vdW-DF3-opt2 gives the (101) surface of Y5Ru4Ni (P4/mmm, no. 123) (13.2 Å thick layer) (remark: doubtful: it includes the strain energy of another functional's geometry) an E_surf of 2.06 J/m^2. r²SCAN+SOC gives the (010) surface of Cd3Hg2Se2Te3 (Cm, no. 8) (9.0 Å thick layer) (remark: doubtful: it includes the strain energy of another functional's geometry) an E_surf of 0.21 J/m^2. r2SCAN meta-GGA predicts that the (010) surface of In2Al (Fddd, no. 70) (4.8 Å thick layer) has an E_surf of 0.56 J/m^2. HSE06 hybrid DFT predicts that the (11-20) surface of Zr2TiVC4 (R3m, no. 160) (4.7 Å thick layer) (remark: doubtful: it includes the strain energy of another functional's geometry) has an E_surf of 3.44 J/m^2. HSE06 hybrid DFT gives the (010) surface of Ag3GaAl2 (Pmmn) (8.7 Å film) (remark: doubtful: it includes the strain energy of another functional's geometry) an E_surf of 0.92 J/m^2. HSE06 hybrid DFT gives the (010) surface of Sr2ScBiO6 (P2_1/c, no. 14) (5.8 Å thick layer) an E_surf of 1.07 J/m^2. r²SCAN+rVV10 predicts that the (100) surface of Ti2In5 (P4/mbm, no. 127) (14.9 Å thick layer) has an E_surf of 1.45 J/m^2. HSE06 hybrid DFT gives the (001) surface of LaFeAl4 (Pmma, no. 51) (6.9 Å thick layer) (remark: doubtful: it includes the strain energy of another functional's geometry) an E_surf of 0.74 J/m^2. r2SCAN meta-GGA gives the (110) surface of CaPdBi (F-43m, no. 216) (11.8 Å thick layer) an E_surf of 0.73 J/m^2. PET-OMat-S (machine-learned potential) gives the (010) surface of PdNiGeSi (Pmc2_1, no. 26) (11.8 Å thick layer) an E_surf of 1.35 J/m^2. DFT (PBEsol) predicts that the (101) surface of CaMnSb2 (P4/nmm, no. 129) (4.0 Å thick layer) (remark: not the ground state) has an E_surf of 0.71 J/m^2. HSE06 hybrid DFT gives the (11-20) surface of ordered AlP0.5Sb0.5 (R3m, no. 160) (4.1 Å thick layer) an E_surf of 0.52 J/m^2.